First-principles data

compound & case & functional & remark & energy of segregation from the centre of the film (negative if favourable) [eV per Mg] \\
\hline
a free-standing (001) film of 6 cation layers cut from polar orthorhombic (Pca21) ZrO2 & polar axis c, 1×2 cell, with 2 × (OH⁻ added on the positive face and H⁺ added on the negative face), doped with 1 Mg for Zr and 1 O vacancy per 53 Å² cell, dopants in the outermost cation layer at the polarization's negative face & r²SCAN+rVV10 & this method missed its lab check; the doped film is only metastable with the dopants in the middle; includes a rearrangement of a face with the dopants in the middle & -0.804 \\